At the HSE06 hybrid DFT level, rhombohedral Ac2NiCoO6 (R-3) shows a calculated band-gap energy of 1.31 eV. At the DFT (PBE) level, orthorhombic BaLaCuS3 (Cmcm) shows a density of 4.74 g/cm3 and a cohesive energy Ec of 4.88 eV/atom. According to r2SCAN meta-GGA, monoclinic LiEuAlO3 (Cc) has a net magnetic moment μ of 1.17 μB per atom. At the r2SCAN+rVV10 level, orthorhombic CsMnFeS3 (C2221) shows a density of 3.92 g/cm3, an energy relative to the most stable decomposition products of 54 meV/atom and a cohesive energy Ec of 4.11 eV/atom. According to DFT (PBE), Na3Gd3Mg2S8 (C2/m) has a maximum local moment m_max of 6.89 μB, a volume magnetization μ0M of 0.00 T and an E(lowest non-FM order) − E(FM) of -3 meV per magnetic atom. According to r2SCAN meta-GGA, CaPbTi2O6 (I4mm) has a net magnetic moment μ of 0.00 μB per atom. According to r2SCAN meta-GGA, orthorhombic Li2AgF4 (Aea2) has a net magnetic moment μ of 0.00 μB per atom. According to r2SCAN+rVV10, Hg4CdO5 (C2) has a bulk modulus K of 45 GPa. At the DFT (PBEsol) level, monoclinic Li3B2O4F (C2/c) shows a net magnetic moment μ of 0.00 μB per atom. According to r2SCAN meta-GGA, rhombohedral lutetium carbodiimide (R32) has a net magnetic moment μ of 0.00 μB per atom. According to r2SCANh, tetragonal Sr2AuTaO6 (I4/m) has a formation enthalpy of -2.45 eV/atom. At the r2SCAN meta-GGA level, hexagonal PdBe2 (P63/mmc) shows a bulk modulus K of 173 GPa. According to r2SCAN+rVV10, hexagonal ordered HfBr1.5Cl1.5 (P-62m) has a formation enthalpy of -1.76 eV/atom. At the HSE06 hybrid DFT level, rhombohedral ordered Ba0.5Ca0.5CO3 (R3) shows a calculated band-gap energy of 6.61 eV. At the HSE06 hybrid DFT level, ellisite (Tl3AsS3) (R3m) shows a calculated band-gap energy of 1.72 eV. At the r2SCAN+rVV10 level, triclinic PdTeS (P-1) shows a formation enthalpy of -0.29 eV/atom.